Calculated properties

SiGeC2 in P31m was studied in WC (remark: doubtful: it includes the strain energy of another functional's geometry), where its enthalpy of mixing ΔH$_{mix}$ from the P$\bar{6}$m2 end members GeC and SiC equals -7.260 meV per atom.